First-principles data

According to r²SCAN, NdIr2 in Fd-3m has an average Nd Bader charge of 1.56 e and an average Ir Bader charge of -0.78 e. At the r²SCAN level, tetragonal RhMoTi₂ in P4/mmm, #123 shows a stiffness coefficient c11 of 255 GPa, a stiffness coefficient c12 of 205 GPa, a stiffness coefficient c13 of 125 GPa, a stiffness coefficient c33 of 335 GPa, a stiffness coefficient c44 of 58.5 GPa and a stiffness coefficient c66 of 61.6 GPa.